DFT results

| crystal | space group | case | functional | E_strained − E_unstrained [meV per atom] | average in-plane normal stress (+ tensile, − compressive) [GPa] |
|---|---|---|---|---|---|
| rock-salt lithium iodide | - | -3% equibiaxial strain in (001), other strain components zero | GGA-PBEsol | 9.461 | -2.056 |
| orthorhombic NiGe2 (nickel digermanide) | Cmce | under biaxial strain of +1% in the (001) plane | SevenNet-0 (machine-learned potential) | 1.175 | 1.220 |